Q: What does HISS give for C on O's site next to F on O's site in alpha-quartz SiO2 in P3221 (net spin 1 μB at charge 0 and 0 μB at charge -1) (remark: such values missed their lab check)?
A: The relaxation energy (charge 0, from the geometry of charge -1) is 1.23 eV, the Huang Rhys factor (charge 0, from the geometry of charge -1) is 20, the effective phonon energy (charge 0, along the 0/-1 configuration coordinate) is 52 meV, the relaxation energy (charge -1, from the geometry of charge 0) is 1.25 eV, the Huang Rhys factor (charge -1, from the geometry of charge 0) is 19 and the effective phonon energy (charge -1, along the 0/-1 configuration coordinate) is 56 meV.

Q: What does r2SCAN+rVV10 give for the etch step (*Si)SiF3 + F(g) → *Si• + SiF4(g) (F• breaking the last Si-Si back bond; once the site has reacted with 2 F2) on Si0.5Ge0.5(100)-(2×1) with one F per dimer atom (at a site where one Si atom starts bonded to F at 1.56, F at 1.58, F at 1.59, Si at 2.34 Å, 1.22 nm² cell) (remark: not checked against measurements; its electronic state is in doubt; one random arrangement of the alloy)?
A: The reaction energy (from the separated reactants to the adsorbed products, before desorption) is -4.75 eV and the desorption energy of the gaseous product is 0.55 eV.

Task: estimate the r2SCAN + Landauer transport result for the Co impurity in a Σ3 [1-10](112) symmetric tilt boundary of FCC Ir (substituting for Ir, 2.76 solute atoms per nm²) (remark: this method missed its lab check on pure metals' clean boundaries; the functionals differ widely on the added resistance; what a magnetic solute adds depends strongly on the functional; the functionals differ on the solute's moment; may not be converged).
Answer: specific resistance added to the clean boundary's 0.116 fΩ m², specific resistance 0.691 fΩ m², mean electron reflection probability 58.0 % and Landauer conductance per area 0.8397 ×10¹⁵ S/m²

Q: What does r2SCAN give for an O atom (bonded to 2 In and 2 Zn; 2.67 Å from the defect) at an O vacancy (charge 0; the missing O was bonded to 4 Zn; nearest metals Zn at 1.6 Å, Zn at 1.7 Å, Zn at 1.8 Å, Zn at 2.4 Å and Zn at 3.4 Å) in amorphous In-Zn oxide (In:Zn = 1:2) (remark: such values missed their lab check; a learned potential made the glass)?
A: The quadrupole coupling C_Q of ¹⁷O is -1.82 MHz and the field-gradient asymmetry η is 0.24.

Q: What does optB86b-vdW on r2SCAN geometries give for Si impurity in TaN in P-62m, #189 (rich limits set by the pure elements or spontaneous vacancies, ignoring other compounds) (remark: not checked against measurements; may not be converged with the cell's size; this route is in doubt)?
A: The equilibrium activation energy of diffusion as an interstitial, from its most stable site (Ta-rich) is 6.91 eV and the equilibrium activation energy of diffusion as an interstitial, from its most stable site (N-rich) is 9.59 eV.

Task: estimate the rev-vdW-DF2 result for the band of the bend of OH bonded to two Hf (the highest in wavenumber of 3 such; one mode per cell) at the reacting site after the step O-H* + HfCl4 → O-HfCl3* + HCl on hydroxyl-terminated monoclinic HfO2(-111) with 2.3 terminal and 2.3 bridged OH per nm² (1.3 nm² cell) (remark: not checked against measurements; the product may have lower forms).
Answer: infrared intensity (per cell, field normal to the surface) 0.7 km/mol

Task: estimate the RPBE result for AlCo in Pm-3m, #221 (in shear on (112) along [-1-11], other stresses relaxed) (remark: the same calculation in r2SCAN missed its lab check).
Answer: ideal shear strength (first peak of the true stress) 11.1 GPa

Task: estimate the PBEsol on HSE06 geometries result for the N–S complex (N(As)–S(As)) in cubic GaAs (charge 0, spin 1/2, about Cs symmetry, nucleus: Ga with 4 As at 2.45 to 2.47 Å, 7.57 Å from the atom with the most spin) (remark: this charge is never the stable one; probably depends on the cell's size).
Answer: net spin on the atom (in its Voronoi cell) 0.013 electrons

Q: What does r2SCAN on HSE06 geometries give for Si on Hf's site next to a vacancy of O in HfZrO4 in Pc (polar orthorhombic phase, Hf and Zr in alternate (001) planes, charge -1, spin 1/2, on the O site with 2 Hf and 1 Zr at a mean 2.11 Å, about C1 symmetry, nucleus: Zr with 7 O at 2.09 to 2.29 Å, 3.12 Å from the atom with the most spin) (remark: the isotropic part is numerically unsure by about 3 MHz; the isotropic part lacks core polarization; in a test radical the isotropic part was over 25% off the all-electron value)?
A: The isotropic ⁹¹Zr hyperfine coupling a is 13.2 MHz.

Q: What does HSE06 ΔSCF on r2SCAN+rVV10 geometries give for a C atom (in C6H16HfN2; bonded to 3 H and N; one of 2 alike) of the adsorbed product of the step O-H* + O-Hf(NEtMe)3* → (O)2Hf(NEtMe)2* + HNEtMe (earlier: Hf(NEtMe)4 binds at O-H and loses NEtMe as HNEtMe) on OH-terminated amorphous InGaZnO4 (6.9 OH nm⁻²) (coverage 0.86 per nm²) (remark: not checked against measurements; one small patch, and a learned potential made the glass; the surface is metastable, as it has a lower form; the product may have lower forms)?
A: The core-level C 1s binding-energy shift (relative to C bonded to 3 H and N in gaseous Hf(NEtMe)4, a mean over 4 such atoms) is 0.08 eV.

Task: estimate the r2SCAN with semicore states result for an O atom (bonded to 3 Ga at 1.81 to 2.04 Å) in In-Ga-Zn oxide (amorphous, 1:4:1 metal atomic ratio) (defect-free, quenched sample 7) (remark: such values missed their lab check; a learned potential made the glass).
Answer: quadrupole coupling C_Q of ¹⁷O -5.00 MHz

Q: What does HSE06 give for a Ru-for-Ge substitution in rutile GeO2 (charge +1, spin 3/2, about D2h symmetry, nucleus: O with 3 Ge at 1.88 to 1.91 Å, 3.45 Å from the atom with the most spin, mean of 4 alike)?
A: The principal ¹⁷O hyperfine value (smallest in size) is -1.82 MHz, the principal ¹⁷O hyperfine value (middle in size) is -1.91 MHz, the principal ¹⁷O hyperfine value (largest in size) is -3.72 MHz and the core-polarization part of the isotropic ¹⁷O hyperfine coupling is 0.56 MHz.

Q: What does r2SCAN+rVV10 give for the reaction Si-N + HCl → Si-Cl + H-N of one molecule with one Si-N bond in silicon-rich hydrogenated amorphous silicon nitride (SiN:H) with 13% H (modelled as Si52N56H16) (at one 1.73 Å bond picked as typical, with the attacked Si bonded to 1 H, 2 N and 1 Si, and the leaving N to 3 Si at angles of 108° and 127° to the bond) (remark: this method missed its lab check on reaction energies; the glass is a bond-switching model; the attacked bond doesn't fully break)?
A: The free energy of reaction (each gas at 1 bar, 25 °C) is 1.52 eV, the free energy of reaction (each gas at 1 bar, 400 °C) is 2.12 eV and the free energy of reaction (each gas at 1 bar, 900 °C) is 2.89 eV.

Q: What does RPBE ΔSCF on r2SCAN+rVV10 geometries give for a surface Ni atom (bonded to 9 Ni, and to O of the adsorbate; level with the adsorbate-free surface's top heavy atom; one of 3 alike) beside reacted MoO2Cl2 (split into ClMoO2 (on Ni) and Cl (on Ni)) on pristine Ni(111) (coverage 1.20 per nm²) (remark: its lab check passed, but had no case like this; its calibration, in a metal, may not carry over; other products may be lower; about the mean of a spin-split line)?
A: The core-level Ni 2p3/2 binding energy (from the Fermi level, calibrated to one measured line) is 851.91 eV.

Q: What does RPBE//rev-vdW-DF2 give for the elementary step SiF(CH3)3* + * → SiF(CH3)2* + CH3* on W(110) (remark: a lower path, on which other bonds change too, may exist; only an estimate, as no saddle converged; the reactant is unbound in this method, so this means little)?
A: The activation barrier from the adsorbed reactant is 1.65 eV.

Task: estimate the HISS result for an As dangling bond (backed by one As, one Ga and one In) near the interface of Al2O3 on As-terminated In0.5Ga0.5As(001) (1.4 Å into the In0.5Ga0.5As from interface 2, the lower As-terminated (001) face of In0.5Ga0.5As against Al2O3, total charge 0, reaction: among the atoms of As• + H2S, a step that forms As-S) (remark: one path at one site in one model; a more direct path may be much lower; a doubtful saddle; no saddle lies above both ends; not checked against measurements).
Answer: energy of the transition state relative to the neutral dangling bond alone and H2S in the gas -0.06 eV

Q: What does B3LYP-D4/C-PCM give for the second transition state in the aqueous oxidation of the Si-Si bond of SiH2(SiH3)-SiH3 (a cluster model of silicon) by HO2⁻ (no further explicit waters, etchant at 1 mol/L, multistep oxidation; at this point: Si-O forms and Si-O breaks)?
A: The Si-Si distance (bond to the leaving group) is 2.323 Å, the magnitude of the imaginary frequency is 52 cm-1, the Si-O distance (forming bond) is 2.610 Å and the angle between the forming bond and the bond to the leaving group is 62 degrees.

Q: What does harmonic transition-state theory on r2SCAN+rVV10//rev-vdW-DF2 give for the reaction N2H4* → NH2NH* + H* on Ru(0001) precovered with 1.3 hfac per nm² (1.59 nm² cell, hfac: hexafluoroacetylacetonate) (remark: the same calculation in rev-vdW-DF2 missed its lab check on clean surfaces' barriers)?
A: The log10 of the forward rate constant in s⁻¹ (200 °C) is 2.3, the log10 of the forward rate constant in s⁻¹ (300 °C) is 4.3, the log10 of the forward rate constant in s⁻¹ (400 °C) is 5.7 and the log10 of the backward rate constant in s⁻¹ (300 °C, per site at unit coverages) is -1.0.

Q: What does HSE06 give for the Al–Cu complex (Al(Zn)–Cu(Zn)) in zincite (ZnO) (charge +1, spin 1/2, about Cs symmetry, nucleus: Al with 4 O at 1.77 to 1.79 Å, part of the defect, 3.28 Å from the atom with the most spin) (remark: the isotropic part lacks core polarization)?
A: The isotropic ²⁷Al hyperfine coupling a is -0.25 MHz and the axial ²⁷Al hyperfine coupling b (A∥ = a + 2b) is 0.56 MHz.

Q: What does ωB97M-V/SMD//B3LYP-D4 give for the fourth transition state in the aqueous cleavage of the Si-O bond of SiF3-OSiH3 (a cluster model of SiO2) by water (helped by acetic acid) (3 further explicit waters, etchant at 1 mol/L, associative path; at this point: Si-O breaks)?
A: The Si-O Wiberg bond order (bond to the leaving group) is 0.04, the intrinsic atomic orbital charge on the central Si is 2.02 e and the intrinsic atomic orbital charge on the leaving O is -0.91 e.

Q: What does ωB97X-D3(BJ) give for the transition state of the gas-phase protolysis SiCl(CH3)(OH)2 + H2O → SiCl(OH)3 + CH4 (singlet path)?
A: The H-C distance (forming bond) is 1.32 Å and the H-C Mayer bond order (forming bond) is 0.46.

Task: estimate the ωB97M-V/SMD//B3LYP-D4 result for the aqueous cleavage of the Si-Si bond of Si(OH)-Si at a corner of a ten-atom cage cut from silicon and capped with H, as on a (111) face (a cluster model of silicon) by NH2O⁻ (3 further explicit waters, etchant at 1 mol/L, associative path) (remark: this method missed its lab check; no saddle was found, so a constrained structure stands in for it).
Answer: electronic energy of the second transition state relative to the separated reactants (Si-Si breaks) -50.9 kJ/mol

Q: What does PBE0-D3(BJ) on r2SCAN+rVV10 geometries give for one Xe atom in amorphous SiBCN with 8 at.% H (Si28B24N54C8H10 model) (remark: not checked against measurements; the glass is a bond-switching model; in some cells counted from a lower form of the glass)?
A: The solution energy at the lowest site (from the free gas, negative if bound, median over 5 cells) is -0.34 eV.

Q: What does PBEsol give for the band of the symmetric N-H stretch of weakly hydrogen-bonded NH2 bonded to Hf and Si (one mode per cell) at the reacting site before the step N-Hf(NH2)(NMe2)2* + NH3 → N-Hf(NH2)2(NMe2)* + HNMe2 (earlier: Hf(NMe2)4 binds at N-H and loses NMe2 as HNMe2, then NH3 replaces the grafted group's NMe2 with NH2, releasing HNMe2) on NH2/NH-terminated β-Si3N4(0001) (6.0 NH2 nm⁻², 6.0 NH nm⁻²) (1.5 nm² cell) (remark: such values missed their lab check in r2SCAN+rVV10)?
A: The harmonic wavenumber is 3363 cm-1.